Calculated properties

Within Meep, on r²SCAN, Heusler InAu₂Y is found to have a dense-line contrast of the mask of 95.1 % and a mask-induced best-focus difference between two pitches of 8.4 nm.